2H-MoTe2 (P63/mmc) with N on 2.08% of the Te sites (5.4×10²⁰ cm⁻³), bulk layered crystal, periodic array of neutral dopants, at the undoped r2SCAN+rVV10 lattice, no spin-orbit coupling
functional: r2SCAN on r2SCAN+rVV10 geometries
remark: not checked against measurements; its carriers are neither clearly free nor bound
separation of the K conduction valley above the conduction band edge in the pristine host: 0.139 eV
change on doping in the energy of the conduction valley at K relative to the band edge: -0.111 eV
energy depth of the K valence valley under the valence band edge, undoped host: 0.071 eV

Te-site-doped 2H-MoTe2 (P63/mmc) with an atomic ratio O/(Te + O) of 1% (2.6×10²⁰ cm⁻³), bulk layered host at its undoped r2SCAN+rVV10 lattice constants, regularly spaced neutral dopants, without spin-orbit effects
functional: r2SCAN on r2SCAN+rVV10 geometries
remark: not checked against measurements
separation of the K conduction valley above the conduction band edge in the pristine host: 0.138 eV
change on doping in the energy of the conduction valley at K relative to the band edge: -0.047 eV
energy depth of the K valence valley under the valence band edge, undoped host: 0.071 eV
change on doping in the depth of the valence valley at K below the valence band edge: 0.045 eV

2H-MoTe2:V (P63/mmc, 12.5% Mo-site substitution, [V] = 1.6×10²¹ cm⁻³), bulk layered host at its undoped r2SCAN+rVV10 lattice constants, regularly spaced neutral dopants, without spin-orbit effects
functional: HSE06 on r2SCAN+rVV10 geometries
remark: not checked against measurements
separation of the K conduction valley above the conduction band edge in the pristine host: 0.175 eV
change on doping in the energy of the conduction valley at K relative to the band edge: -0.024 eV
energy depth of the K valence valley under the valence band edge, undoped host: 0.054 eV

2H-MoS2 (P63/mmc) with Ti on 4.17% of the Mo sites (7.7×10²⁰ cm⁻³), bulk layered crystal, periodic array of neutral dopants, at the undoped r2SCAN+rVV10 lattice, no spin-orbit coupling
functional: HSE06 on r2SCAN+rVV10 geometries
remark: not checked against measurements
separation of the K conduction valley above the conduction band edge in the pristine host: 0.001 eV
change on doping in the energy of the conduction valley at K relative to the band edge: 0.008 eV